Calculated properties

transition-state theory on ωB97M-V//r2SCAN+rVV10 with a CCSD(T) cluster correction run on alpha-cristobalite SiO₂ (101) surface, single silanol coverage 4.9 /nm², reaction O-SiMe2(NMe2)* + MeOH → O-SiMe2(OMe)* + HNMe2 (co-reactant's ligand exchange; following O-H* + SiMe2(NMe2)2 → O-SiMe2(NMe2)* + HNMe2; the grafted Si is bonded to one O of the surface), 1.63 nm² cell (remark: r2SCAN+rVV10 missed its lab check on barriers; a higher saddle may lie on the way) finished: log10 of the rate coefficient in s⁻¹ for crossing the barrier out of the adsorbed state at 100 °C = -2.8, log10 of the rate coefficient in s⁻¹ for crossing the barrier out of the adsorbed state at 200 °C = 0.5, log10 of the rate coefficient in s⁻¹ for crossing the barrier out of the adsorbed state at 300 °C = 2.6, log10 of the rate coefficient in s⁻¹ for crossing the barrier out of the adsorbed state at 400 °C = 4.1